Simulation summary

Within r2SCAN, LaFeAl₂O₆ in R32 (remark: not the ground state) is found to have a me* of 1.62 m₀. Within PBEsol, Li₂TaNbO₆ in C2 ([001] axis strained uniaxially by +1%) is found to have a me* of 1.94 m₀. ordered W₀.₂₅Mo₀.₇₅S₂ in Pmm2 (+2% biaxial (010) strain at constant perpendicular cell length) was studied in PBE+D3(BJ), where its me* equals 0.63 m₀. Within SCAN, Mg2Hg3STe4 in Cm is found to have a me* of 0.05 m₀.